formula	symmetry	case	method	remark	ω_max(Γ) [cm⁻¹]
Sn2STe	-	sheet, +4% biaxial strain in its plane	PBE	without LO-TO splitting	282
MgZnTe2	No. 156	-	PET-OMat-S+D3(BJ) (machine-learned potential)	without LO-TO splitting	270
LiLu4AlS8	No. 216	-	MACE-MPA-0 (machine-learned potential)	without LO-TO splitting	336
Fe2Co2Ni3	No. 107	-	PET-OMat-S (machine-learned potential)	without LO-TO splitting	291